Simulation summary

pyrochlore Cd2Ta2O7 / r²SCAN+U / calculated density 8.27 g/cm3 / energy relative to competing phases -24 meV per atom
K4SnS4 (P21), NM calculation / r²SCAN+rVV10 / calculated density 2.55 g/cm3 / cohesive energy 3.40 eV per atom
TiMoC2 (R-3m) / GGA-PBEsol / calculated density 7.03 g/cm3 / energy relative to competing phases 51 meV per atom / density of states at the Fermi energy 0.30 per eV per atom
CaHf3N4 (Pm-3m) / r²SCAN+rVV10 / calculated density 11.02 g/cm3 / energy relative to competing phases 90 meV per atom / cohesive energy 7.09 eV per atom / density of states at the Fermi energy 0.18 per eV per atom
tetragonal NbO(PO4) / r2SCAN meta-GGA / calculated density 4.00 g/cm3 / cohesive energy 6.12 eV per atom
Ni2PtCu2Al5 (P4/mmm) / r2SCAN meta-GGA / calculated density 7.49 g/cm3 / energy relative to competing phases 74 meV per atom / cohesive energy 4.64 eV per atom / density of states at the Fermi energy 0.24 per eV per atom
AlTaO4 (I41md) / DFT-LDA / calculated density 7.48 g/cm3 / energy relative to competing phases 46 meV per atom; vs experiment: AlTaO4 (alumotantite, Pbcn): density = 7.47 g/cm³
MgTiSi2Te6 (R3) / r2SCAN meta-GGA / calculated density 4.79 g/cm3 / energy relative to competing phases 20 meV per atom / cohesive energy 3.44 eV per atom
ScPt3 (P63/mmc) / r2SCAN meta-GGA / calculated density 16.57 g/cm3 / energy relative to competing phases 19 meV per atom / cohesive energy 6.37 eV per atom / density of states at the Fermi energy 0.69 per eV per atom
Cd2Fe3RhO8 (R-3m) / r²SCAN+U / calculated density 6.19 g/cm3 / energy relative to competing phases 9 meV per atom
Ba2Sr2ZrW3O6N6 (Amm2) / r²SCAN+rVV10 / calculated density 7.73 g/cm3 / energy relative to competing phases 39 meV per atom / cohesive energy 6.39 eV per atom
CrV5F24 (P-1) / r²SCAN+rVV10 / calculated density 3.54 g/cm3
Co8Se3S13 (P1) / r2SCAN meta-GGA / calculated density 5.32 g/cm3 / energy relative to competing phases 16 meV per atom / cohesive energy 3.91 eV per atom / density of states at the Fermi energy 0.29 per eV per atom
Sc2Tc (I4/mmm) / r2SCAN meta-GGA / calculated density 5.17 g/cm3 / energy relative to competing phases 7 meV per atom / cohesive energy 4.97 eV per atom / density of states at the Fermi energy 1.00 per eV per atom
La3Mo2N6 (I4/mmm) / r2SCAN meta-GGA / calculated density 7.19 g/cm3 / energy relative to competing phases 50 meV per atom / cohesive energy 5.96 eV per atom / density of states at the Fermi energy 0.38 per eV per atom
ZnBeS2 (P41212) / r2SCAN meta-GGA / calculated density 3.27 g/cm3 / energy relative to competing phases 68 meV per atom / cohesive energy 3.83 eV per atom
Y5Ni10Cu2 (Imm2) / r2SCAN meta-GGA / calculated density 7.23 g/cm3 / energy relative to competing phases 25 meV per atom / cohesive energy 4.72 eV per atom / density of states at the Fermi energy 0.46 per eV per atom
GeB4O7 (P2/c) / r2SCAN meta-GGA / calculated density 2.56 g/cm3 / cohesive energy 6.33 eV per atom
ZnFeSi2N4 (P21) / r2SCAN meta-GGA / calculated density 4.69 g/cm3 / energy relative to competing phases 48 meV per atom / cohesive energy 5.16 eV per atom
Mg2CdTe3 (Cmc21) / r²SCAN+rVV10 / calculated density 4.45 g/cm3 / energy relative to competing phases 3 meV per atom / cohesive energy 2.93 eV per atom
NaTlCd2Te4 (I-42m) / r²SCAN+rVV10 / calculated density 5.45 g/cm3 / energy relative to competing phases 68 meV per atom / cohesive energy 2.50 eV per atom
La2O2Te (I4/mmm) / BEEF-vdW / calculated density 6.35 g/cm3
Pb3CdI8 (R-3m) / r²SCAN+rVV10 / calculated density 5.98 g/cm3 / energy relative to competing phases 10 meV per atom / cohesive energy 2.57 eV per atom
KIn3As2Se2 (I-4m2) / r²SCAN+rVV10 / calculated density 4.96 g/cm3 / energy relative to competing phases 33 meV per atom / cohesive energy 3.25 eV per atom